Simulation summary

Crystal; Case; Theory; Remark; Result
the reaction Ru(dmpd)2* → Ru(CH3C(CH2)CC(CH2)CH3)(dmpd)* + H* on Ru(10-11); dmpd: 2,4-dimethylpentadienyl; harmonic transition-state theory on RPBE//rev-vdW-DF2; the barrier may be far too high, as the path may not begin at the reactant's lowest pose; log10 of the reaction probability per collision from the gas (300 °C) -17.6
reaction Mo(PhEt)2* → Mo(cyclo[C(CHCH3)CHCHCHCHCH])(PhEt)* + H* on Mo(321) precovered with 9.0 NH per nm²; 1.67 nm² cell, PhEt: ethylbenzene; harmonic transition-state theory on RPBE//rev-vdW-DF2; "the layer rearranges into a higher form than its reference, and a lower one may exist; the search may have missed a lower arrangement of the layer; may be too fast, as any rise to the separated fragments isn't counted"; log10 of the reaction probability per collision from the gas (300 °C, if the layer doesn't block it) -44.6